{"formula": "SnSi3", "sg": "P-4m2", "xc": "PBE", "lattice constant a [Å]": 4.061, "lattice constant c [Å]": 5.792}
{"formula": "W₂Mo₅ (0001)", "sg": "R3̄m, no. 166", "case": "6.3 Å thick layer", "xc": "EAM (force field)", "surface energy [J/m²]": 2.73}
{"formula": "ordered Hf₀.₂₅Zr₀.₇₅", "sg": "P6̄m2, no. 187", "xc": "PBEsol", "elastic Debye temperature [K]": 247.0}
{"formula": "Hf₃Si₃N₈", "sg": "R3, no. 146", "case": "Si_Hf⁰, periodic cell with 28 atoms", "xc": "PBEsol", "mean outward shift of the defect site's first shell of neighbours [Å]": -0.219, "largest shift of a host atom [Å]": 0.360}